Relaxed structures from a DFT study of N at the coincidence interface of Ir(111) with N-terminated WC-type TaN(0001)

They can include metastable forms and reference structures, such as a clean host or a free molecule. Learned potentials proposed many of the starting structures, and made any amorphous part.

A periodic cell (Ir93N53Ta39), relaxed in r2SCAN with the first 42 atoms held:
185
Lattice="10.8748 0 0 -5.4374 9.4178 0 -0.4424 0.3898 22.8331" pbc="T T T"
Ta 2.518 2.429 19.241
Ta 5.437 3.144 19.211
Ta 8.373 3.817 19.227
Ta 0.431 4.548 19.25
Ta 3.359 5.335 19.235
Ta 6.307 6.026 19.199
Ta -1.634 6.714 19.235
Ta -3.7 8.926 19.242
Ta 7.546 0.942 19.285
Ta -0.363 1.655 19.287
Ta 1.271 7.481 19.29
Ta 4.24 8.224 19.278
Ta -0.823 9.672 19.267
N 5.052 4.891 20.339
N -2.933 5.482 20.339
N 4.171 2.059 20.404
N 7.041 2.669 20.366
N -0.926 3.288 20.415
N 2.119 4.188 20.413
N -0.013 6.172 20.416
N 3.01 7.044 20.401
N 6.004 7.678 20.366
N -2.02 8.349 20.378
N 9.274 0.473 20.512
N 1.413 1.151 20.454
N 0.789 9.212 20.477
Ir 5.238 0.463 22.201
Ir -0.283 5.341 22.249
Ir -0.427 0.524 22.306
Ir 2.227 0.54 22.324
Ir 7.886 0.484 22.339
Ir 3.841 2.701 22.312
Ir 6.597 2.845 22.31
Ir -1.568 2.986 22.341
Ir 2.414 5.045 22.276
Ir 5.122 5.132 22.324
Ir -3.023 5.276 22.327
Ir 3.671 7.456 22.255
Ir -4.503 7.576 22.338
Ir -1.763 7.695 22.265
Ir 1.035 7.58 22.386
Ir 1.052 2.857 22.463
Ir 6.946 4.051 1.648
Ir -1.234 8.764 1.638
Ir 0.134 1.716 1.716
Ir 2.874 1.665 1.704
Ir 5.614 1.669 1.652
Ir 8.327 1.72 1.67
Ir 4.229 4.006 1.661
Ir -1.214 4.104 1.67
Ir 1.499 4.069 1.692
Ir -2.6 6.426 1.66
Ir 0.117 6.423 1.67
Ir 2.852 6.364 1.661
Ir 5.544 6.375 1.663
Ir -3.987 8.746 1.687
Ir 4.214 8.741 1.679
Ir 1.514 8.76 1.671
Ir 1.502 0.922 3.902
Ir 4.236 0.905 3.869
Ir 6.955 0.908 3.869
Ir 9.665 0.927 3.882
Ir 0.14 3.286 3.902
Ir 2.864 3.252 3.864
Ir 5.588 3.258 3.861
Ir 8.3 3.281 3.873
Ir -1.226 5.644 3.893
Ir 1.508 5.621 3.918
Ir 4.217 5.604 3.882
Ir 6.933 5.626 3.87
Ir -2.566 7.986 3.888
Ir 0.157 7.973 3.875
Ir 2.876 7.974 3.866
Ir 5.572 7.969 3.898
Ir 0.162 0.138 6.097
Ir 2.888 0.141 6.11
Ir 5.608 0.143 6.091
Ir 8.315 0.116 6.086
Ir -1.204 2.5 6.104
Ir 1.514 2.496 6.122
Ir 4.225 2.497 6.093
Ir 6.956 2.493 6.072
Ir 2.86 4.839 6.111
Ir 5.587 4.834 6.093
Ir -2.565 4.866 6.091
Ir 0.149 4.862 6.115
Ir -3.923 7.206 6.096
Ir -1.193 7.222 6.115
Ir 1.523 7.204 6.102
Ir 4.239 7.186 6.103
Ir 0.119 1.747 8.33
Ir 8.339 1.699 8.266
Ir 2.858 1.752 8.326
Ir 5.662 1.759 8.253
Ir -1.216 4.138 8.304
Ir 4.196 4.051 8.317
Ir 6.993 4.094 8.26
Ir 2.887 6.372 8.341
Ir 5.624 6.366 8.326
Ir -2.513 6.474 8.334
Ir 0.22 6.462 8.35
Ir 4.261 8.741 8.31
Ir -3.896 8.801 8.305
Ir -1.116 8.816 8.322
Ir 1.599 8.767 8.325
Ir 1.466 4.096 8.37
N 5.975 2.067 10.113
Ir 5.678 7.934 10.447
Ir 9.563 0.843 10.459
Ir 1.458 0.964 10.456
Ir 4.312 1.152 10.547
Ir 7.649 2.854 10.513
Ir -0.21 3.305 10.51
Ir 2.667 3.369 10.514
Ir 4.44 5.415 10.523
Ir 7.16 5.578 10.508
Ir -0.981 5.924 10.531
Ir 2.987 7.767 10.474
Ir -2.472 8.147 10.453
Ir 0.371 8.267 10.545
N 2.124 4.039 12.307
N 5.004 4.759 12.31
N -0.075 6.166 12.306
N 2.891 7.03 12.318
N 0.836 9.125 12.311
N 9.165 0.47 12.371
N 1.281 1.128 12.421
N 4.204 1.912 12.372
N 7.114 2.621 12.397
N -0.822 3.317 12.377
N -2.966 5.482 12.354
N 5.838 7.761 12.412
N -2.191 8.365 12.408
Ta 3.341 5.307 13.446
Ta 7.492 0.921 13.516
Ta -0.422 1.651 13.515
Ta 2.528 2.381 13.502
Ta 5.439 3.1 13.516
Ta 8.364 3.81 13.51
Ta 0.447 4.534 13.467
Ta 6.236 5.999 13.469
Ta -1.691 6.692 13.502
Ta 1.196 7.426 13.456
Ta 4.144 8.189 13.51
Ta -0.845 9.598 13.476
Ta -3.777 8.896 13.569
N 9.194 0.45 14.996
N 1.257 1.184 15.01
N 4.18 1.902 14.985
N 7.11 2.614 14.994
N -0.827 3.332 14.986
N 2.102 4.088 14.96
N 5.015 4.819 14.957
N -2.925 5.509 14.972
N 0.003 6.235 14.965
N 2.913 6.982 14.965
N 5.845 7.695 14.997
N -2.083 8.416 14.996
N 0.815 9.133 14.975
Ta 7.532 0.933 16.391
Ta -0.408 1.661 16.398
Ta 2.516 2.396 16.379
Ta 5.44 3.114 16.365
Ta 8.374 3.826 16.372
Ta 0.426 4.558 16.366
Ta 3.347 5.296 16.354
Ta 6.277 6.013 16.355
Ta -1.662 6.73 16.369
Ta 1.257 7.459 16.375
Ta 4.183 8.186 16.387
Ta -3.754 8.911 16.392
Ta -0.83 9.632 16.379
N 5.018 4.821 17.737
N -2.911 5.525 17.742
N 9.224 0.456 17.813
N 1.277 1.191 17.783
N 4.191 1.919 17.771
N 7.119 2.614 17.765
N -0.822 3.345 17.774
N 2.093 4.099 17.76
N 0.018 6.253 17.777
N 2.925 6.991 17.777
N 5.871 7.71 17.763
N -2.06 8.435 17.769
N 0.849 9.154 17.808

A periodic cell (Ir93N52Ta39), relaxed in r2SCAN with the first 42 atoms held:
184
Lattice="10.8748 0 0 -5.4374 9.4178 0 -0.4424 0.3898 22.8331" pbc="T T T"
Ta 2.518 2.429 19.241
Ta 5.437 3.144 19.211
Ta 8.373 3.817 19.227
Ta 0.431 4.548 19.25
Ta 3.359 5.335 19.235
Ta 6.307 6.026 19.199
Ta -1.634 6.714 19.235
Ta -3.7 8.926 19.242
Ta 7.546 0.942 19.285
Ta -0.363 1.655 19.287
Ta 1.271 7.481 19.29
Ta 4.24 8.224 19.278
Ta -0.823 9.672 19.267
N 5.052 4.891 20.339
N -2.933 5.482 20.339
N 4.171 2.059 20.404
N 7.041 2.669 20.366
N -0.926 3.288 20.415
N 2.119 4.188 20.413
N -0.013 6.172 20.416
N 3.01 7.044 20.401
N 6.004 7.678 20.366
N -2.02 8.349 20.378
N 9.274 0.473 20.512
N 1.413 1.151 20.454
N 0.789 9.212 20.477
Ir 5.238 0.463 22.201
Ir -0.283 5.341 22.249
Ir -0.427 0.524 22.306
Ir 2.227 0.54 22.324
Ir 7.886 0.484 22.339
Ir 3.841 2.701 22.312
Ir 6.597 2.845 22.31
Ir -1.568 2.986 22.341
Ir 2.414 5.045 22.276
Ir 5.122 5.132 22.324
Ir -3.023 5.276 22.327
Ir 3.671 7.456 22.255
Ir -4.503 7.576 22.338
Ir -1.763 7.695 22.265
Ir 1.035 7.58 22.386
Ir 1.052 2.857 22.463
Ir -1.239 8.762 1.644
Ir 0.128 1.714 1.72
Ir 2.868 1.666 1.71
Ir 5.608 1.668 1.657
Ir 8.319 1.719 1.677
Ir 4.225 4.005 1.669
Ir 6.941 4.049 1.653
Ir -1.221 4.103 1.683
Ir 1.495 4.065 1.7
Ir -2.605 6.424 1.664
Ir 0.114 6.423 1.68
Ir 2.843 6.363 1.673
Ir 5.541 6.373 1.665
Ir -3.992 8.745 1.688
Ir 4.209 8.742 1.685
Ir 1.509 8.76 1.679
Ir 1.491 0.92 3.907
Ir 4.229 0.903 3.873
Ir 6.945 0.912 3.89
Ir 9.653 0.926 3.894
Ir 2.868 3.246 3.889
Ir 0.127 3.286 3.908
Ir 5.583 3.256 3.879
Ir 8.287 3.276 3.883
Ir -1.234 5.64 3.902
Ir 1.504 5.623 3.925
Ir 4.213 5.603 3.888
Ir 6.925 5.619 3.884
Ir -2.575 7.981 3.893
Ir 0.151 7.986 3.902
Ir 2.866 7.977 3.878
Ir 5.563 7.967 3.903
Ir 0.144 0.141 6.103
Ir 2.871 0.138 6.108
Ir 5.594 0.141 6.115
Ir 8.301 0.13 6.119
Ir -1.231 2.503 6.127
Ir 1.496 2.5 6.119
Ir 4.217 2.494 6.112
Ir 6.936 2.491 6.124
Ir 2.853 4.839 6.128
Ir 5.582 4.828 6.119
Ir -2.585 4.852 6.124
Ir 0.141 4.863 6.118
Ir -3.932 7.198 6.102
Ir -1.209 7.21 6.116
Ir 1.516 7.206 6.123
Ir 4.226 7.184 6.107
Ir 0.099 1.728 8.312
Ir 2.843 1.736 8.322
Ir 5.582 1.72 8.316
Ir 2.874 6.365 8.348
Ir 5.607 6.364 8.326
Ir -2.528 6.464 8.328
Ir 0.195 6.457 8.346
Ir 4.238 8.738 8.313
Ir -3.919 8.785 8.299
Ir -1.137 8.822 8.338
Ir 8.268 1.717 8.357
Ir 4.201 4.024 8.351
Ir 6.926 4.033 8.37
Ir -1.251 4.126 8.352
Ir 1.452 4.087 8.36
Ir 1.579 8.782 8.357
Ir 9.607 0.829 10.462
Ir 1.427 0.967 10.451
Ir 4.176 1.079 10.493
Ir 8.065 3.149 10.541
Ir -0.102 3.292 10.498
Ir 2.675 3.354 10.519
Ir 4.426 5.427 10.513
Ir 7.126 5.667 10.518
Ir -0.974 5.909 10.533
Ir 2.976 7.787 10.473
Ir 5.658 7.934 10.456
Ir -2.494 8.107 10.452
Ir 0.334 8.316 10.564
N 7.167 2.616 12.236
N 4.232 1.891 12.295
N 2.137 4.04 12.307
N 5.007 4.778 12.295
N -2.959 5.519 12.347
N -0.052 6.175 12.303
N 2.903 7.033 12.316
N 0.85 9.153 12.297
N 9.2 0.482 12.37
N 1.289 1.128 12.423
N -0.748 3.295 12.375
N 5.842 7.76 12.417
N -2.189 8.355 12.405
Ta 5.474 3.1 13.442
Ta 3.351 5.303 13.444
Ta 1.21 7.44 13.447
Ta 7.511 0.942 13.479
Ta -0.407 1.651 13.532
Ta 2.557 2.381 13.482
Ta 8.382 3.807 13.472
Ta 0.452 4.545 13.473
Ta 6.249 5.99 13.47
Ta -1.67 6.689 13.504
Ta 4.151 8.192 13.509
Ta -0.835 9.599 13.465
Ta -3.765 8.898 13.565
N 7.122 2.621 14.947
N 5.031 4.808 14.944
N 9.202 0.454 14.995
N 1.274 1.185 15.008
N 4.199 1.9 14.953
N -0.819 3.335 14.983
N 2.117 4.086 14.953
N -2.916 5.506 14.963
N 0.013 6.238 14.967
N 2.923 6.984 14.963
N 5.854 7.696 14.995
N -2.075 8.416 14.994
N 0.825 9.139 14.963
Ta 5.45 3.113 16.339
Ta 3.356 5.294 16.35
Ta 7.539 0.936 16.376
Ta -0.401 1.663 16.398
Ta 2.528 2.397 16.369
Ta 8.381 3.828 16.359
Ta 0.434 4.56 16.365
Ta 6.286 6.01 16.352
Ta -1.654 6.731 16.368
Ta 1.265 7.462 16.372
Ta 4.19 8.187 16.386
Ta -3.746 8.912 16.391
Ta -0.821 9.634 16.37
N 5.025 4.817 17.73
N -2.907 5.523 17.739
N 9.226 0.457 17.811
N 1.285 1.193 17.781
N 4.199 1.921 17.762
N 7.122 2.615 17.755
N -0.819 3.347 17.772
N 2.099 4.098 17.757
N 0.024 6.255 17.776
N 2.93 6.991 17.776
N 5.876 7.71 17.762
N -2.054 8.438 17.767
N 0.854 9.158 17.804

A slab (Ir93N53Ta39), relaxed in r2SCAN with the first 42 atoms held:
185
Lattice="10.8748 0 0 -5.4374 9.4178 0 0 0 33.91" pbc="T T F"
Ta 2.518 2.429 13.333
Ta 5.437 3.144 13.303
Ta 8.373 3.817 13.319
Ta 0.431 4.548 13.342
Ta 3.359 5.335 13.327
Ta 6.307 6.026 13.291
Ta -1.634 6.714 13.327
Ta -3.7 8.926 13.334
Ta 4.614 0.254 13.359
Ta 7.546 0.942 13.377
Ta -0.363 1.655 13.379
Ta 1.271 7.481 13.382
Ta 4.24 8.224 13.37
N 5.052 4.891 14.431
N -2.933 5.482 14.431
N 1.413 1.151 14.546
N 4.171 2.059 14.496
N 7.041 2.669 14.458
N -0.926 3.288 14.507
N 2.119 4.188 14.505
N -0.013 6.172 14.508
N 3.01 7.044 14.493
N 6.004 7.678 14.458
N -2.02 8.349 14.47
N 9.274 0.473 14.604
N 0.789 9.212 14.569
Ir 5.238 0.463 16.293
Ir -0.283 5.341 16.341
Ir 3.671 7.456 16.347
Ir 2.227 0.54 16.417
Ir 7.886 0.484 16.431
Ir 10.448 0.524 16.398
Ir 3.841 2.701 16.404
Ir 6.597 2.845 16.402
Ir -1.568 2.986 16.433
Ir 2.414 5.045 16.368
Ir 5.122 5.132 16.416
Ir -3.023 5.276 16.419
Ir 6.372 7.576 16.43
Ir -1.763 7.695 16.357
Ir 1.035 7.58 16.478
Ir 1.052 2.857 16.555
N 9.226 0.483 6.527
N 1.278 1.205 6.517
N 4.205 1.928 6.51
N 7.135 2.653 6.512
N -0.811 3.379 6.517
N 2.118 4.103 6.511
N 5.044 4.825 6.499
N -2.903 5.549 6.502
N 0.025 6.276 6.518
N 2.954 7.001 6.521
N 5.879 7.722 6.51
N -2.07 8.447 6.513
N 0.858 9.174 6.527
Ta 4.619 0.231 7.51
Ta 7.551 0.958 7.52
Ta -0.394 1.684 7.52
Ta 2.531 2.405 7.506
Ta 5.458 3.126 7.494
Ta 8.393 3.853 7.498
Ta 0.45 4.579 7.508
Ta 3.373 5.303 7.5
Ta 6.297 6.027 7.486
Ta -1.647 6.752 7.499
Ta 1.284 7.479 7.519
Ta 4.206 8.209 7.516
Ta -3.747 8.929 7.505
N 9.227 0.471 9.108
N 1.277 1.197 9.098
N 4.204 1.916 9.088
N 7.136 2.632 9.09
N -0.809 3.36 9.096
N 2.111 4.095 9.09
N 5.038 4.82 9.076
N -2.897 5.538 9.078
N 0.032 6.268 9.096
N 2.949 7.003 9.1
N 5.878 7.726 9.088
N -2.06 8.442 9.091
N 0.866 9.163 9.107
Ta 5.459 3.126 10.446
Ta 6.299 6.028 10.439
Ta 4.627 0.231 10.468
Ta 7.555 0.95 10.481
Ta -0.391 1.675 10.481
Ta 2.531 2.406 10.462
Ta 8.392 3.844 10.452
Ta 0.442 4.574 10.465
Ta 3.365 5.307 10.454
Ta -1.644 6.75 10.454
Ta 1.28 7.477 10.481
Ta 4.209 8.203 10.474
Ta -3.736 8.926 10.46
N 5.034 4.829 11.832
N -2.899 5.535 11.834
N 9.237 0.465 11.908
N 1.288 1.197 11.873
N 4.203 1.928 11.864
N 7.131 2.625 11.858
N -0.815 3.352 11.87
N 2.103 4.104 11.861
N 0.027 6.265 11.881
N 2.942 7.003 11.881
N 5.889 7.721 11.853
N -2.051 8.447 11.861
N 0.861 9.167 11.909
Ir 2.419 2.05 18.637
Ir -0.325 2.083 18.642
Ir 5.154 2.053 18.59
Ir 7.865 2.094 18.603
Ir 1.047 4.44 18.637
Ir 3.783 4.389 18.593
Ir 6.494 4.428 18.581
Ir -1.672 4.475 18.61
Ir 2.4 6.743 18.589
Ir -3.054 6.804 18.59
Ir -0.338 6.806 18.613
Ir 5.098 6.752 18.59
Ir -4.441 9.124 18.619
Ir -1.696 9.148 18.572
Ir 1.052 9.145 18.603
Ir 3.754 9.117 18.607
Ir 1.036 1.289 20.838
Ir 3.765 1.278 20.814
Ir 6.477 1.281 20.825
Ir 9.193 1.289 20.817
Ir -0.322 3.648 20.825
Ir 2.411 3.629 20.819
Ir 5.128 3.631 20.818
Ir 7.833 3.64 20.819
Ir -1.685 6.004 20.828
Ir 1.051 6.002 20.835
Ir 3.759 5.984 20.812
Ir 6.475 5.994 20.814
Ir 5.101 8.341 20.826
Ir -3.038 8.351 20.827
Ir -0.317 8.353 20.824
Ir 2.397 8.354 20.809
Ir 9.205 2.858 23.034
Ir 2.394 5.214 23.038
Ir 5.12 5.194 23.043
Ir 7.842 5.214 23.034
Ir 1.039 7.561 23.043
Ir 3.761 7.558 23.031
Ir 2.415 0.51 23.068
Ir 5.126 0.511 23.057
Ir 7.826 0.499 23.051
Ir 10.55 0.495 23.057
Ir 6.465 2.848 23.076
Ir 1.046 2.851 23.059
Ir 3.766 2.854 23.052
Ir -0.321 5.213 23.062
Ir -1.684 7.576 23.053
Ir 6.477 7.557 23.051
Ir -0.31 2.068 25.226
Ir 2.393 2.091 25.243
Ir -1.665 4.433 25.232
Ir -3.033 6.791 25.232
Ir -1.66 9.118 25.247
Ir 7.84 2.069 25.269
Ir 3.762 4.422 25.261
Ir 6.48 4.426 25.271
Ir 1.046 4.466 25.263
Ir -0.284 6.768 25.268
Ir 2.367 6.763 25.255
Ir 5.102 6.761 25.251
Ir -4.4 9.129 25.255
Ir 1.039 9.139 25.273
Ir 3.735 9.127 25.254
Ir 5.216 2.126 25.488
Ir 3.667 1.238 27.412
Ir 1.008 1.289 27.433
Ir 9.212 1.273 27.392
N 5.281 2.161 27.389
Ir -0.332 3.594 27.383
Ir 2.37 3.707 27.372
Ir 7.922 3.693 27.38
Ir -1.726 6.008 27.385
Ir 3.726 5.972 27.374
Ir 6.47 6.011 27.392
Ir -3.056 8.323 27.436
Ir -0.277 8.29 27.377
Ir 2.367 8.323 27.374
Ir 5.09 8.334 27.433

A slab (Ir93N52Ta39), relaxed in r2SCAN with the first 42 atoms held:
184
Lattice="10.8748 0 0 -5.4374 9.4178 0 0 0 33.91" pbc="T T F"
Ta 2.518 2.429 13.333
Ta 5.437 3.144 13.303
Ta 8.373 3.817 13.319
Ta 0.431 4.548 13.342
Ta 3.359 5.335 13.327
Ta 6.307 6.026 13.291
Ta -1.634 6.714 13.327
Ta -3.7 8.926 13.334
Ta 4.614 0.254 13.359
Ta 7.546 0.942 13.377
Ta -0.363 1.655 13.379
Ta 1.271 7.481 13.382
Ta 4.24 8.224 13.37
N 5.052 4.891 14.431
N -2.933 5.482 14.431
N 1.413 1.151 14.546
N 4.171 2.059 14.496
N 7.041 2.669 14.458
N -0.926 3.288 14.507
N 2.119 4.188 14.505
N -0.013 6.172 14.508
N 3.01 7.044 14.493
N 6.004 7.678 14.458
N -2.02 8.349 14.47
N 9.274 0.473 14.604
N 0.789 9.212 14.569
Ir 5.238 0.463 16.293
Ir -0.283 5.341 16.341
Ir 3.671 7.456 16.347
Ir 2.227 0.54 16.417
Ir 7.886 0.484 16.431
Ir 10.448 0.524 16.398
Ir 3.841 2.701 16.404
Ir 6.597 2.845 16.402
Ir -1.568 2.986 16.433
Ir 2.414 5.045 16.368
Ir 5.122 5.132 16.416
Ir -3.023 5.276 16.419
Ir 6.372 7.576 16.43
Ir -1.763 7.695 16.357
Ir 1.035 7.58 16.478
Ir 1.052 2.857 16.555
N 9.226 0.482 6.527
N 1.278 1.204 6.517
N 4.205 1.928 6.51
N 7.135 2.653 6.512
N -0.812 3.379 6.516
N 2.118 4.103 6.511
N 5.044 4.826 6.499
N -2.904 5.55 6.502
N 0.025 6.276 6.518
N 2.954 7.001 6.521
N 5.879 7.723 6.51
N -2.07 8.446 6.513
N 0.859 9.174 6.527
Ta 4.619 0.231 7.51
Ta 7.551 0.958 7.52
Ta -0.393 1.685 7.52
Ta 2.531 2.405 7.506
Ta 5.458 3.126 7.494
Ta 8.392 3.853 7.498
Ta 0.45 4.578 7.509
Ta 3.372 5.303 7.5
Ta 6.296 6.027 7.486
Ta -1.646 6.752 7.499
Ta 1.283 7.479 7.519
Ta 4.206 8.208 7.516
Ta -3.746 8.929 7.505
N 9.227 0.471 9.108
N 1.277 1.197 9.098
N 4.204 1.916 9.088
N 7.136 2.631 9.09
N -0.808 3.36 9.096
N 2.111 4.095 9.09
N 5.038 4.82 9.076
N -2.897 5.538 9.078
N 0.032 6.268 9.096
N 2.949 7.002 9.1
N 5.878 7.726 9.088
N -2.06 8.442 9.091
N 0.865 9.163 9.107
Ta 5.459 3.126 10.446
Ta 6.299 6.028 10.439
Ta 4.627 0.231 10.468
Ta 7.555 0.95 10.48
Ta -0.391 1.675 10.481
Ta 2.531 2.406 10.462
Ta 8.392 3.844 10.452
Ta 0.442 4.574 10.464
Ta 3.365 5.307 10.454
Ta -1.644 6.75 10.454
Ta 1.28 7.477 10.481
Ta 4.209 8.203 10.474
Ta -3.736 8.926 10.46
N 5.034 4.829 11.832
N -2.899 5.535 11.834
N 9.237 0.465 11.908
N 1.288 1.197 11.873
N 4.203 1.928 11.864
N 7.131 2.625 11.858
N -0.815 3.352 11.87
N 2.103 4.104 11.861
N 0.027 6.265 11.88
N 2.942 7.003 11.881
N 5.889 7.721 11.853
N -2.052 8.447 11.861
N 0.861 9.168 11.909
Ir -0.322 2.086 18.644
Ir 2.419 2.051 18.638
Ir 5.157 2.053 18.585
Ir 7.868 2.095 18.602
Ir 1.048 4.444 18.634
Ir 3.784 4.391 18.594
Ir 6.496 4.429 18.581
Ir -1.671 4.476 18.611
Ir 2.403 6.744 18.593
Ir -3.05 6.804 18.591
Ir -0.335 6.804 18.609
Ir 5.101 6.753 18.591
Ir -4.438 9.125 18.621
Ir -1.693 9.149 18.572
Ir 1.055 9.143 18.604
Ir 3.758 9.12 18.608
Ir 1.038 1.291 20.838
Ir 3.767 1.278 20.807
Ir 6.482 1.282 20.819
Ir 9.199 1.291 20.819
Ir 2.42 3.629 20.823
Ir 5.132 3.633 20.812
Ir 7.839 3.642 20.813
Ir -0.315 3.655 20.83
Ir -1.676 6.005 20.832
Ir 1.057 6.003 20.838
Ir 3.764 5.986 20.815
Ir 6.48 5.995 20.815
Ir 5.106 8.342 20.828
Ir -3.035 8.351 20.826
Ir -0.312 8.359 20.828
Ir 2.403 8.355 20.812
Ir 5.134 0.503 23.044
Ir 3.766 2.864 23.043
Ir 6.486 2.859 23.048
Ir 9.204 2.859 23.041
Ir 5.127 5.201 23.045
Ir 7.844 5.213 23.042
Ir 3.765 7.56 23.037
Ir 2.414 0.509 23.062
Ir 7.836 0.5 23.054
Ir 10.552 0.501 23.059
Ir 1.049 2.852 23.059
Ir -0.315 5.216 23.07
Ir 2.402 5.216 23.051
Ir -1.681 7.577 23.052
Ir 1.046 7.566 23.057
Ir 6.483 7.555 23.052
Ir -0.314 2.075 25.222
Ir 2.416 2.094 25.241
Ir -1.658 4.436 25.234
Ir -3.028 6.784 25.226
Ir -4.403 9.127 25.244
Ir -1.647 9.136 25.244
Ir 5.127 2.073 25.279
Ir 7.793 2.072 25.296
Ir 3.784 4.41 25.28
Ir 6.459 4.383 25.296
Ir 1.056 4.467 25.269
Ir -0.278 6.775 25.273
Ir 2.374 6.766 25.26
Ir 5.112 6.758 25.251
Ir 3.737 9.135 25.254
Ir 1.039 9.164 25.293
Ir 3.643 1.222 27.386
Ir 1.024 1.3 27.412
Ir 9.24 1.286 27.39
Ir -0.308 3.606 27.383
Ir 2.433 3.663 27.38
Ir 7.957 3.712 27.38
Ir -1.703 6.022 27.385
Ir 3.743 5.967 27.374
Ir 6.496 6.025 27.39
Ir -3.038 8.329 27.415
Ir 2.372 8.338 27.375
Ir 5.08 8.327 27.431
Ir -0.284 8.366 27.386

A slab (Ir93N53Ta39), relaxed in r2SCAN with the first 42 atoms held:
185
Lattice="10.8748 0 0 -5.4374 9.4178 0 0 0 33.91" pbc="T T F"
Ta 2.518 2.429 13.333
Ta 5.437 3.144 13.303
Ta 8.373 3.817 13.319
Ta 0.431 4.548 13.342
Ta 3.359 5.335 13.327
Ta 6.307 6.026 13.291
Ta -1.634 6.714 13.327
Ta -3.7 8.926 13.334
Ta 4.614 0.254 13.359
Ta 7.546 0.942 13.377
Ta -0.363 1.655 13.379
Ta 1.271 7.481 13.382
Ta 4.24 8.224 13.37
N 5.052 4.891 14.431
N -2.933 5.482 14.431
N 1.413 1.151 14.546
N 4.171 2.059 14.496
N 7.041 2.669 14.458
N -0.926 3.288 14.507
N 2.119 4.188 14.505
N -0.013 6.172 14.508
N 3.01 7.044 14.493
N 6.004 7.678 14.458
N -2.02 8.349 14.47
N 9.274 0.473 14.604
N 0.789 9.212 14.569
Ir 5.238 0.463 16.293
Ir -0.283 5.341 16.341
Ir 3.671 7.456 16.347
Ir 2.227 0.54 16.417
Ir 7.886 0.484 16.431
Ir 10.448 0.524 16.398
Ir 3.841 2.701 16.404
Ir 6.597 2.845 16.402
Ir -1.568 2.986 16.433
Ir 2.414 5.045 16.368
Ir 5.122 5.132 16.416
Ir -3.023 5.276 16.419
Ir 6.372 7.576 16.43
Ir -1.763 7.695 16.357
Ir 1.035 7.58 16.478
Ir 1.052 2.857 16.555
N 0.046 6.161 4.673
N 0.178 5.653 5.649
N 9.27 0.47 6.549
N 1.314 1.123 6.53
N 4.214 1.894 6.498
N 7.133 2.607 6.505
N -0.831 3.314 6.49
N 2.178 4.058 6.478
N 5.058 4.794 6.486
N -2.885 5.528 6.491
N 2.943 6.984 6.514
N 5.85 7.692 6.521
N -2.055 8.397 6.505
N 0.87 9.139 6.525
Ta 4.632 0.184 7.441
Ta 8.424 3.854 7.446
Ta 3.345 5.289 7.429
Ta 7.585 0.922 7.53
Ta -0.348 1.712 7.534
Ta 2.5 2.396 7.519
Ta 5.469 3.103 7.474
Ta 0.462 4.541 7.547
Ta 6.315 6.017 7.489
Ta 4.169 8.202 7.539
Ta -3.743 8.859 7.51
Ta -1.716 6.746 7.583
Ta 1.343 7.519 7.604
N 0.03 6.27 9.048
N 9.214 0.476 9.124
N 1.275 1.215 9.115
N 4.206 1.919 9.069
N 7.137 2.626 9.078
N -0.786 3.366 9.093
N 2.094 4.087 9.083
N 5.049 4.817 9.061
N -2.905 5.564 9.095
N 2.941 7.039 9.127
N 5.876 7.728 9.097
N -2.084 8.415 9.102
N 0.892 9.152 9.123
Ta 5.46 3.125 10.438
Ta 8.394 3.846 10.442
Ta 3.364 5.307 10.44
Ta 6.295 6.026 10.441
Ta 4.627 0.227 10.454
Ta 7.554 0.954 10.486
Ta -0.391 1.677 10.486
Ta 2.535 2.406 10.463
Ta 0.442 4.58 10.461
Ta -1.64 6.746 10.463
Ta 1.277 7.474 10.491
Ta 4.209 8.206 10.483
Ta -3.737 8.93 10.464
N 5.03 4.825 11.828
N -2.9 5.531 11.835
N 9.234 0.466 11.914
N 1.29 1.2 11.877
N 4.207 1.926 11.86
N 7.129 2.63 11.856
N -0.815 3.356 11.869
N 2.104 4.106 11.857
N 0.028 6.262 11.889
N 2.943 6.999 11.883
N 5.892 7.72 11.858
N -2.049 8.449 11.861
N 0.857 9.168 11.911
Ir 2.423 2.054 18.637
Ir 5.157 2.052 18.585
Ir 7.867 2.094 18.605
Ir 1.047 4.442 18.623
Ir 3.784 4.392 18.592
Ir 6.495 4.429 18.581
Ir -1.67 4.474 18.61
Ir 2.4 6.744 18.591
Ir -3.052 6.805 18.591
Ir -0.338 6.806 18.605
Ir 5.099 6.754 18.591
Ir -4.439 9.128 18.623
Ir -1.694 9.15 18.572
Ir 1.054 9.143 18.603
Ir 3.757 9.12 18.612
Ir -0.322 2.086 18.655
Ir 1.048 1.291 20.845
Ir 3.77 1.277 20.81
Ir 6.479 1.28 20.814
Ir 9.194 1.285 20.831
Ir 2.412 3.635 20.812
Ir 5.13 3.635 20.814
Ir 7.841 3.644 20.815
Ir -0.312 3.66 20.834
Ir -1.68 6.008 20.829
Ir 1.048 5.995 20.83
Ir 3.758 5.987 20.813
Ir 6.478 5.995 20.813
Ir 2.396 8.347 20.811
Ir 5.105 8.344 20.826
Ir -3.033 8.35 20.826
Ir -0.315 8.353 20.833
Ir 5.13 0.496 23.044
Ir 7.841 0.495 23.044
Ir 3.768 2.86 23.042
Ir 6.482 2.859 23.043
Ir 2.393 5.217 23.045
Ir 5.121 5.204 23.04
Ir 7.841 5.216 23.044
Ir 3.761 7.559 23.035
Ir 6.484 7.56 23.05
Ir 2.414 0.512 23.057
Ir 10.559 0.496 23.068
Ir 1.053 2.86 23.061
Ir 9.196 2.856 23.054
Ir -0.314 5.208 23.06
Ir -1.682 7.578 23.063
Ir 1.039 7.567 23.068
Ir -0.301 2.073 25.234
Ir 7.817 2.062 25.238
Ir -1.662 4.435 25.235
Ir -3.017 6.792 25.241
Ir 5.104 6.762 25.236
Ir -4.382 9.146 25.234
Ir 3.758 9.128 25.225
Ir 2.423 2.082 25.254
Ir 5.123 2.075 25.272
Ir 3.766 4.426 25.27
Ir 6.449 4.407 25.276
Ir 1.038 4.471 25.287
Ir -0.315 6.784 25.293
Ir 2.349 6.777 25.285
Ir -1.637 9.114 25.291
Ir 1.012 9.092 25.295
Ir 1.075 1.307 27.417
Ir 3.799 1.292 27.379
Ir 6.442 1.278 27.384
Ir 9.207 1.299 27.416
Ir -0.348 3.607 27.392
Ir 7.855 3.606 27.386
Ir 2.425 3.674 27.376
Ir -1.806 5.921 27.382
Ir 3.736 5.961 27.381
Ir 6.457 6.027 27.386
Ir -3.083 8.339 27.395
Ir 5.133 8.348 27.414
Ir 2.518 8.415 27.384
